Calculated properties

r2SCAN-D4//ωB97X-D3(BJ) predicts that the ionizing electron–Si(NiPr$_{2}$) collision yielding neutral Si, a rearranged NiPr$_{2}$ cation and 2 free electrons in the gas phase (remark: not checked against measurements) has a thermochemical threshold energy at 0 K of 8.99 eV.
CCSD(T)//ωB97X-D3(BJ) predicts that the ion-pair process e⁻ + SiH$_{2}$(CO) → [SiH$_{2}$]⁻ + [CO]⁺ + e⁻ (gas phase) (remark: not checked against measurements) has a thermochemical threshold energy at 0 K of 13.85 eV.
PBE0-D3(BJ)//ωB97X-D3(BJ) predicts that the gas-phase dissociative electron attachment e⁻ + TeCl(NMe2) → Te(NMe2)⁻ + Cl (remark: not checked against measurements) has a thermochemical threshold energy at 0 K of 1.21 eV.
r2SCAN-D4//ωB97X-D3(BJ) predicts that the gas-phase dissociative ionization e⁻ + AlHF2 → AlF2⁺ + H + 2 e⁻ (remark: not checked against measurements) has a thermochemical threshold energy at 0 K of 12.26 eV.
PBE0-D3(BJ)//ωB97X-D3(BJ) gives the gas-phase dissociative electron attachment e⁻ + AlMe2(OiPr) → AlMe2⁻ + OiPr (remark: not checked against measurements) a thermochemical threshold energy at 0 K of 4.02 eV.
PBE0-D3(BJ)//ωB97X-D3(BJ) predicts that the gas-phase ion-pair formation e⁻ + SF4 → SF3⁺ + F⁻ + e⁻ (remark: not checked against measurements) has a thermochemical threshold energy at 0 K of 9.11 eV.
CCSD(T)//ωB97X-D3(BJ) predicts that the gas-phase reaction e + ClCN → CN + Cl⁺ + 2e (parent molecule: cyanogen chloride) has a thermochemical threshold energy at 0 K of 17.20 eV.
r2SCAN-D4//ωB97X-D3(BJ) gives the gas-phase dissociative electron attachment e⁻ + MoCl3(PMe3) → MoCl3⁻ + PMe3 (remark: not checked against measurements; a ground state's spin is unsure) a thermochemical threshold energy at 0 K of -0.79 eV.
CCSD(T)//ωB97X-D3(BJ) predicts that the CF$_{3}$⁺ + CHF$_{2}$CHF + 2e⁻ fragmentation channel of gas-phase CF$_{3}$CHFCHF$_{2}$ under electron impact (parent molecule: 1,1,1,2,3,3-hexafluoropropane) has a thermochemical threshold energy at 0 K of 13.12 eV.
PBE0-D3(BJ)//ωB97X-D3(BJ) predicts that the gas-phase dissociative electron attachment e⁻ + MoMeF2 → MoF2⁻ + CH3 (remark: not checked against measurements; a ground state's spin is unsure) has a thermochemical threshold energy at 0 K of 1.23 eV.
PBE0-D3(BJ)//ωB97X-D3(BJ) predicts that the gas-phase ion-pair formation e⁻ + RuH2Cl2 → RuHCl2⁺ + H⁻ + e⁻ (remark: not checked against measurements) has a thermochemical threshold energy at 0 K of 11.41 eV.
B2GP-PLYP-D3(BJ)//ωB97X-D3(BJ) gives the reaction C$_{2}$HF$_{5}$(g) + e⁻ → CF$_{3}$⁻(g) + CHF$_{2}$(g) (parent molecule: pentafluoroethane) (remark: not checked against measurements) a thermochemical threshold energy at 0 K of 2.29 eV.
CCSD(T)//ωB97X-D3(BJ) gives the gas-phase dissociative electron attachment e⁻ + Al(SH) → Al⁻ + SH (remark: not checked against measurements) a thermochemical threshold energy at 0 K of 3.46 eV.
PBE0-D3(BJ)//ωB97X-D3(BJ) gives the reaction FeF$_{2}$(CO)$_{4}$(g) + e⁻ → FeF$_{2}$(CO)$_{3}$⁻(g) + CO(g) (remark: not checked against measurements; a ground state's spin is unsure) a thermochemical threshold energy at 0 K of -1.97 eV.
B2GP-PLYP-D3(BJ)//ωB97X-D3(BJ) predicts that the gas-phase dissociative ionization e⁻ + BMe2(NMe3) → BMe(NMe3) + CH3⁺ + 2 e⁻ (remark: not checked against measurements) has a thermochemical threshold energy at 0 K of 13.46 eV.
B2GP-PLYP-D3(BJ)//ωB97X-D3(BJ) gives the gas-phase ion-pair formation e⁻ + TeHMe → TeH⁻ + CH3⁺ + e⁻ (remark: not checked against measurements) a thermochemical threshold energy at 0 K of 9.97 eV.